Simulation summary

HSE06@PBE run on AgO4I (1 1 0) surface [No. 121], 14.7 Å thick layer finished: ionization energy = 8.0 eV
r²SCAN run on MgLiBi [F-43m], (110) surface, 9.2 Å film (remark: doubtful: the cells may differ in a second way, such as a distortion that only some of them made, so their differences needn't come from the stated change) finished: ionization energy = 4.3 eV
GGA-PBEsol run on GeSiN2O (1 0 0) surface [No. 4], 9.6 Å thick layer finished: ionization energy = 6.8 eV
HSE06@PBE run on rock-salt LiCl [Fm-3m], (110) surface, 8.9 Å film finished: ionization energy = 7.6 eV
LDA run on Mo4TeS3Se4, 2D slab (remark: doubtful) finished: ionization energy = 5.5 eV
rev-vdW-DF2 run on Hf3ZrS5Se3 [No. 6], 2D slab, 2-layer stack (remark: doubtful) finished: ionization energy = 6.1 eV
HSE06@PBE run on PbHfS3 [Pnma], (010) surface, 5.7 Å film finished: ionization energy = 6.4 eV
GGA-PBE run on ε-indium sulphide (10-11) surface, 5.5 Å thick layer finished: ionization energy = 6.1 eV
r²SCAN run on InAlSb2 (11-20) surface [No. 156], 4.5 Å thick layer finished: ionization energy = 5.4 eV
GGA-PBEsol run on orthorhombic calcium difluoride (0 1 0) surface, 3.6 Å thick layer finished: ionization energy = 9.2 eV [experiment: CaF2 (Fm-3m): ionisation energy 11.96 eV (printed as work function, Fermi energy plus half the gap)]
GGA-PBE run on KAgSiO3 (0 0 1) surface [No. 15], 7.5 Å thick layer finished: ionization energy = 5.0 eV
rev-vdW-DF2 run on SnMgO2 [Aem2], sheet, 2 layers finished: ionization energy = 5.1 eV